1. gaseous SH(NEtMe), name: (ethylmethylamido)hydridosulfur: binary-encounter-Bethe (BEB) theory on Hartree-Fock orbitals with an ωB97M-V threshold (remark: not checked against measurements) electron-impact total ionization cross section (TICS) at 10 eV 0.180 Å²